Calculated properties

r2SCAN meta-GGA predicts that cubic GaAuMg (space group F-43m) has a ΔEf of -0.4 eV atom⁻¹.